Calculations on Y on Al's site in a stack of amorphous Al2O3 between Mo(110) electrodes with 6.2 more O per nm² (8.5 Å from the electrode's outer plane at interface 2, in the amorphous Al2O3, at a site bonded to 4 O, 8.9×10¹³ per cm²) with LAK (remark: one site in one model; the defect moves or rebonds away from this site; includes a wider rearrangement of the stack; not checked against measurements) yield a formation energy at the electrode's Fermi level (against hcp Y and fcc Al) of 0.24 eV.
Calculations on interstitial H in a stack of amorphous HfO<sub>2</sub> sandwiched between TiN(001) electrodes (6.5 Å from the outer electrode plane, interface 1, amorphous HfO<sub>2</sub> region, 8.6×10¹³ per cm²) with LAK (remark: one site in one model; includes a wider rearrangement of the stack; only one void was searched; not checked against measurements) yield a defect formation energy at the electrode Fermi level, referenced to H<sub>2</sub> molecules of 0.08 eV.